Simulation summary

According to SevenNet-0 (machine-learned potential), Mg4CuAg2 (#166) has an elastic constant C44 of 12.83 GPa, a Poisson's ratio (Hill average) of 0.365, a longitudinal speed of sound in a polycrystal of 3.847 km/s, a transverse speed of sound in a polycrystal of 1.772 km/s and an elastic Debye temperature of 221.0 K.
At the revTPSS level, SnTaNbSO5 (#8) (remark: doubtful: it includes the strain energy of another functional's geometry) shows a formation energy of -2.0 eV per atom.
At the PBEsol level, Hf4CuC2S (#187) shows a density of states within about 0.2 eV of the Fermi level of 0.587 states/eV per atom.
According to rev-vdW-DF2, NaLaTi2O6 (#146) has a volume of 12 Å³ per atom.
At the PET-MAD-S 1.6 (machine-learned potential) level, MgIrZn (Amm2) shows a volume of 15 Å³ per atom.
At the DD-RSH-CAM level, Hf3TiO8 (#12) shows a computed band gap of 5.5 eV.
At the HSE03 level, Li5Pd (#189) shows a computed band gap of 0.0 eV.
At the rev-vdW-DF2 level, TlAs (#129) (remark: doubtful) shows a density of states within about 0.2 eV of the Fermi level of 0.409 states/eV per atom.
At the r2SCAN level, Ag2HgSiSe4 (#31) shows a lowest optical phonon at the zone centre (negative if imaginary) of 12.76 cm⁻¹.
At the r²SCAN+rVV10 level, Mg3Y (#221) shows a volume of 25 Å³ per atom.
At the EV93 level, Mg7HgO8 (#65) shows a mean electron effective mass of 0.35 electron masses.
At the PBEsol level, BaCaF2 (R-3m) shows a volume of 26 Å³ per atom.
According to HSE06, LaTaNbRu3 (#139) has a formation energy of -0.4 eV per atom.
According to optB88-vdW, Ca2CuO3 (#71) (uniaxial strain ε = -3% along [100]) has a lowest optical phonon at the zone centre (negative if imaginary) of 153.7 cm⁻¹.
At the HSE06 level, MgSnO3 (#11) shows a computed band gap of 4.1 eV. Measurements on MgSnO3 (phase not stated) find an optical gap of 3.38 eV (film, direct allowed, spray-deposited from 1:1 Mg:Sn solution, annealed at 500 C, Tauc plot).
According to AM05+SOC, Cu3Au-type PtCu3 has a density of states within about 0.2 eV of the Fermi level of 0.484 states/eV per atom and a mean Fermi velocity of 5.359 10⁵ m/s.
At the MACE-MPA-0 (machine-learned potential) level, trigonal BaSi2 (-2.25% equibiaxial strain in (11-20)) shows an energy relative to the unstrained cell of 7.272 meV/atom and a mean in-plane stress, positive in tension of -2.049 GPa.
According to r2SCAN, FeCo4Mn (#156) has a density of states within about 0.2 eV of the Fermi level of 1.022 states/eV per atom, a spin polarisation near the Fermi level of -72.52 % and a largest spin moment on one atom of 3.481 μB.
At the SevenNet-0 (machine-learned potential) level, Mo5IrAl2 (#115) shows a bulk modulus of 254 GPa.
According to HSE06, CaCu4P2 (#166) (using the CaCu4As2 cell parameters) (remark: without LO-TO splitting) has a highest zone-center phonon frequency of 279 cm⁻¹.
At the MACE-MPA-0 (machine-learned potential) level, MgIr4Zn2Ga (#123) shows an elastic constant C44 of 107.8 GPa, a Poisson's ratio (Hill average) of 0.300, a longitudinal speed of sound in a polycrystal of 4.625 km/s, a transverse speed of sound in a polycrystal of 2.471 km/s and an elastic Debye temperature of 339.2 K.
At the HSE06 level, BaSrGa4O8 (#162) (using the BaSrAl4O8 cell parameters) shows a mean distance to the nearest neighbour of 1.936 Å and a mean distance from the Ga site to its 4 nearest neighbours of 1.814 Å.
According to PBEsol, InGa5P3Sb3 (P3m1) (-2% biaxial strain in the (11-20) plane) has a volume of 24 Å³ per atom.
According to TM, HfTiMoPt (P4mm) has a density of states within about 0.2 eV of the Fermi level of 0.718 states/eV per atom and a mean Fermi velocity of 3.583 10⁵ m/s.
According to LDA, CdZn4SeTe4 (#160) has a computed band gap of 0.3 eV.
According to MS1, Sn4STe3 (#12) (remark: doubtful: it includes the strain energy of another functional's geometry) has a formation energy of -0.2 eV per atom.
According to r²SCAN+SOC, KRb3Sr4As4 (#107) has a volume of 39 Å³ per atom.
According to HSE06, Zr6CdAg (Pm-3) has a density of states within about 0.2 eV of the Fermi level of 0.819 states/eV per atom.
According to r2SCAN, β-PbO2 (P42/mnm) (+1.5% uniaxial strain along [100], other dimensions held) has a mean distance to the nearest neighbour of 2.183 Å, a shortest distance from O to its first shell of neighbours of 2.183 Å and a longest distance from O to its first shell of neighbours of 2.185 Å.
At the PBEsol level, Lu2NiZnSi2 (#25) (remark: doubtful: it relaxed to a cell whose proportions differ from the given one's by over 8%) shows a bulk modulus of 101 GPa.
At the PBEsol level, ZrWV2 (Fm-3m) shows an elastic constant C44 of 23.27 GPa, a Drude plasma energy (mean over directions) of 7.118 eV, a resistivity times mean free path, ρλ (mean over directions) of 4.475 10⁻¹⁶ Ω m², a Poisson's ratio (Hill average) of 0.409, a longitudinal speed of sound in a polycrystal of 4.827 km/s and a transverse speed of sound in a polycrystal of 1.894 km/s.
At the PBEsol level, Cs2MgI3Cl (Immm) shows a static dielectric constant of 9.